1. InAsS(100) surface (No. 11): r²SCAN r²SCAN adsorption energy E_ads of molecularly adsorbed CH₄ -0.05 eV
2. BaAgInSn₂(112) surface (No. 107): r²SCAN r²SCAN adsorption energy E_ads of molecularly adsorbed CH₄ -0.16 eV
3. Sr₂Mn₂O₅(130) surface (No. 55): r²SCAN r²SCAN adsorption energy E_ads of molecularly adsorbed CH₄ -0.20 eV
4. ZrAl₈C₇(0001) surface (No. 166): r²SCAN r²SCAN adsorption energy E_ads of molecularly adsorbed CH₄ -0.06 eV
5. Ba2GeTe2Se2 (P21/m), (011) surface: r²SCAN r²SCAN adsorption energy E_ads of molecularly adsorbed CH₄ -0.18 eV
6. CuSe₂(101) surface (No. 58): r²SCAN r²SCAN adsorption energy E_ads of molecularly adsorbed CH₄ -0.07 eV
7. GaCr₄Se₈(100) surface (No. 216): r²SCAN r²SCAN adsorption energy E_ads of molecularly adsorbed CH₄ -0.06 eV
8. LiLaTl (P-6m2), (10-11) surface: r²SCAN r²SCAN adsorption energy E_ads of molecularly adsorbed CH₄ -0.12 eV
9. MgPt₄Ag(131) surface (No. 65): r²SCAN r²SCAN adsorption energy E_ads of molecularly adsorbed CH₄ -0.10 eV
10. HfVAs(112) surface (No. 139): r²SCAN r²SCAN adsorption energy E_ads of molecularly adsorbed CH₄ -0.20 eV
11. ScFeGe(101̄0) surface (No. 189): r²SCAN r²SCAN adsorption energy E_ads of molecularly adsorbed CH₄ -0.32 eV
12. EuCuGa₂(010) surface (No. 63): r²SCAN r²SCAN adsorption energy E_ads of molecularly adsorbed CH₄ -0.19 eV
13. Nb₃Mo₃Al₂(101̄1) surface (No. 155): r²SCAN r²SCAN adsorption energy E_ads of molecularly adsorbed CH₄ -0.29 eV
14. A15 Nb₃Sn(100) surface: r²SCAN r²SCAN adsorption energy E_ads of molecularly adsorbed CH₄ -0.24 eV
15. Chevrel-phase LaMo₆S₈(112̄0) surface: r²SCAN r²SCAN adsorption energy E_ads of molecularly adsorbed CH₄ -0.24 eV
16. MgPt₄Cu(010) surface (No. 65): r²SCAN r²SCAN adsorption energy E_ads of molecularly adsorbed CH₄ -0.09 eV